DFT results

alpha-quartz germanium(IV) oxide, O-site S (S_O), total spin moment of 0 μB in the +2 charge state and 1 μB in the +1 charge state, with a metastable structure in the +1 charge state
functional: DFT (r2SCAN)
remark: it has rearranged away from the named sites; the same atoms are lower as another defect; the carrier changes its orbital on the way; such barriers missed their lab check, and real ones can be far lower
Marcus capture barrier (electron capture at charge +2): 0.07 eV
classical capture barrier from the configuration-coordinate curves (hole capture at charge +1): 0.10 eV
Marcus capture barrier (hole capture at charge +1): 0.06 eV